Computed values

| Formula | Case | Functional | Remark | (+4/+3) charge transition level above the a-InGa3Zn2O8 VBM [eV] |
|---|---|---|---|---|
| V_O–N complex near the a-HfO2/a-InGa3Zn2O8 interface | 2.5 Å into the amorphous InGa3Zn2O8 from interface 1 | TASK | one site in one model; a metastable level in HSE06; includes a wider rearrangement of the stack; its depth differs with its charge; the same calculation in HSE06 missed its lab check | 1.49 |